DFT results

CaAg2SiSe4 in I222, no. 23 / HISS / Debye temperature from elastic constants: 171.7 K
MgAuZn2Se4 in I-42m, no. 121 / r2SCAN+SOC / calculated E_gap: 0.00 eV